Calculated properties

Task: estimate the WC result for intermetallic Sr₂In (P6̄2m).
Answer: lowest optical phonon at the zone centre (negative if imaginary) 40.23 cm⁻¹

Task: estimate the r2SCAN result for intermetallic Zr₂VAl₃ (R3̄m) (spins ferromagnetic).
Answer: density of states within about 0.4 eV of the Fermi level 0.737 states/eV per atom, spin polarisation near the Fermi level -1.56 % and largest spin moment on one atom 1.128 μB